Calculated properties

Within r2SCAN meta-GGA, Ta_Zn in zinc blende ZnSe in F-43m is found to have a closest tantalum–selenium distance, charge state +1 of 2.54 Å and a displacement of Ta from the lattice site in charge state +1 of 0.04 Å. Within HSE06 hybrid DFT, substitutional Ta on the W site with an adjacent H adatom in freestanding single-layer 2H-WSe2 (remark: the same atoms are lower as another defect; such sites, shapes and spins missed their lab check) is found to have a nearest-neighbor distance of the Ta atom (to Se) in the -1 charge state of 2.56 Å, a Bader charge on Ta (q = -1) of 1.62 e, a nearest-neighbor distance of the H atom (to Se) in the -1 charge state of 1.55 Å, a perpendicular height of the H atom above the sheet's outermost atomic plane for q = -1 of 1.18 Å, a Bader charge on H (q = -1) of -0.10 e and a total spin moment, charge state -2 of 0.0 μB.